Calculated properties

compound; symmetry; case; method; remark; result
YLa₅O₉; P3m1, #156; -; DD-r2SCANH; -; calculated smallest direct gap 6.136 eV
alpha-Ti; P6₃/mmc, #194; uniaxially strained by +1% along [112̄0]; r2SCAN+rVV10; -; "density of electronic states g(E) within roughly 0.2 eV on either side of the Fermi level 0.931 states/eV per atom; mean carrier speed at the Fermi energy 3.127 10⁵ m/s; total energy per atom referenced to zero strain 0.519 meV atom⁻¹; longitudinal stress in uniaxial tension (+) or compression (−) 1.394 GPa"
AlGa₄BAs₆; P3m1, #156; -; PBEsol; -; volume per atom 21.2 Å3/atom
IrN₂; P2₁/c, #14; -2.4% (010) biaxial strain; HSE06; -; "maximum first-shell N–neighbour separation r_max 1.403 Å; strain component in the direction normal to (010) 0.718 %"
In₂Tl₂BrCl₅; P1, #1; -; PBEsol; -; calculated band gap 1.60 eV
SnMgP₂O₈; C2/m, #12; -; r2SCAN; -; "smallest first-neighbour distance of magnesium 1.962 Å; maximum first-shell Mg–neighbour separation r_max 2.211 Å"
Ta₂NaKO₆; Fm3̄m, #225; -; MACE-MPA-0 (machine-learned potential); -; lowest optical-branch frequency at the BZ center (negative for an imaginary mode) -32.81 cm⁻¹
BaHBrCl; Pm; -; PBEsol; without LO-TO splitting; top zone-centre optical mode 4128 cm⁻¹
palmierite-type Nb₂Ba₃O₈; R3̄m, #166; -3% (101̄0) biaxial strain; LDA; -; "total energy per atom referenced to zero strain 16.31 meV atom⁻¹; mean biaxial stress (tension positive) -5.430 GPa"
ZnPdSb₂; P3̄m1, #164; -; r2SCAN+SOC; -; "density of electronic states g(E) within roughly 0.2 eV on either side of the Fermi level 0.376 states/eV per atom; mean carrier speed at the Fermi energy 6.664 10⁵ m/s"
Ga₃InTe₂Se₂; R3m, #160; +1% equibiaxial strain in (0001), other strain components zero; r2SCAN+D3(BJ); -; calculated smallest direct gap 0.479 eV
Al₄P₂AsSb; R3m, #160; +3% (0001) biaxial strain; PBEsol; without LO-TO splitting; top zone-centre optical mode 422 cm⁻¹